| formula | symmetry | case | method | remark | result | lab value |
|---|---|---|---|---|---|---|
| monoclinic Si3Ge5 | Cm | - | GGA-PBEsol | - | E_f 0.08 eV/atom | - |
| (001) monoclinic rhodium monosilicide surface | P21/c | film 7.7 angstroms in thickness | RPBE | doubtful: it includes the strain energy of another functional's geometry | surface energy σ 1.33 J/m2 | - |
| LiNbO3 | C2/c | (001) surface, 4.9 Å film | r²SCAN | - | conduction band minimum below the vacuum level 3.13 eV | LiNbO3 (R3c): electron affinity 1.5 eV |
| γ-aluminum trihydride | - | Ge dopant on an Al site (GeAl) (site 2 of 2), 16.7% Ge doping | GGA-PBEsol | - | lattice parameter a 5.433 Å; unit-cell edge length b 7.432 Å; lattice parameter c 5.915 Å; average nearest-neighbor distance at the 6-coordinate dopant site 1.766 Å; volumetric strain based on volume per atom 4.335 % | - |
| orthorhombic SnZrHf2O8 | Immm | - | GGA-PBE | - | E_f -2.98 eV/atom | - |
| (10-10) trigonal TlKCl2 surface | P-3m1 | film 3.7 angstroms in thickness | LDA | - | conduction band minimum below the vacuum level 2.77 eV | - |
| Zr2CSn MAX phase | P63/mmc | neutral C interstitial, 32-atom cell, from the pure elements | r2SCAN+D3(BJ) | doubtful: it includes the strain energy of another functional's geometry | E_f 2.18 eV | - |
| tetragonal cupric selenide | P4/nmm | two-dimensional (2D) nanosheet, layer count 4 | PBE+D3 | - | work function Φ 5.32 eV | - |
| PrOCl | P4/nmm | - | LDA | - | total magnetic moment per atom 0.67 μ_B/atom | - |
| (110) tetragonal VTa2C3 surface | I4/mmm | film 4.4 angstroms in thickness | PET-OMat-S (machine-learned potential) | - | surface energy σ 1.41 J/m2 | - |
| (100) tetragonal MgBaGe surface | P4/nmm | film 11.6 angstroms in thickness | MACE-MPA-0 (machine-learned potential) | - | surface energy σ 0.68 J/m2 | - |
| (100) tetragonal AgLi4Cl5 surface | I4/mmm | film 7.5 angstroms in thickness | HSE | - | calculated bandgap 4.61 eV | - |
| tetragonal TiZrHfSiO8 | I-4m2 | - | MACE-MPA-0 (machine-learned potential) | - | E_f -3.31 eV/atom | - |
| (11-20) rhombohedral Zn3Cd2S5 surface | R3m | film 7.8 angstroms in thickness | GGA-PBEsol | - | surface energy σ 0.40 J/m2 | - |
| orthorhombic SnSrS3 | Pnma | - | GGA-PBEsol | - | lattice parameter a 8.114 Å; unit-cell edge length b 3.868 Å; lattice parameter c 14.11 Å; density 4.537 g/cm3; mean nearest-neighbor separation 2.630 Å; minimum nearest-neighbour distance 2.461 Å | - |
| silicon(IV) sulfide | - | two-dimensional (2D) nanosheet | GGA-PBE | - | lattice parameter a 5.935 Å; mean nearest-neighbor separation 2.145 Å; z_max − z_min of the atomic positions 3.055 Å; average distance between S and its 2 nearest neighbours 2.152 Å | - |